PBE0-D3(BJ)/SMD//B3LYP-D4 gives splitting of Si(OSiH3)3–CH3 (a cluster mimicking low-k organosilica) at the Si–C bond by OH⁻ under aqueous conditions (3 additional explicit water molecules, 1 M etchant, associative mechanism) (remark: this method missed its lab check; the change with temperature is unreliable; B3LYP-D4 and ωB97M-V disagree, so the saddle may be misplaced) a log10 of the Eyring rate per bond in s⁻¹ (80 °C, 1 mol/L of etchant) of -9.8.
PBE0-D3(BJ)/SMD//B3LYP-D4 predicts that Si–N bond rupture in the Si(NHSiH3)(OSiH3)(OH)-NHSiH3 cluster model of silicon oxynitride on reaction with H2O in aqueous medium (associative route in pure H₂O, 3 explicit waters in addition to the reactants) (remark: this method missed its lab check; the change with temperature is unreliable; ωB97M-V's Si-N barriers are far below those from measured etch rates) has a log10 of the Eyring rate per bond in s⁻¹ (80 °C, in pure water) of -0.6 and a log10 of the Eyring rate per bond in s⁻¹ (160 °C, in pure water) of -0.1.